Calculated properties

[r2SCAN+rVV10] BaZnSiO4 [P6_3]: formation enthalpy = -2.83 eV/atom